First-principles data

Calculations on n = 2 Ruddlesden–Popper Ba₃Hf₂S₇ with PBEsol yield a conduction-band effective mass of 0.23 mₑ.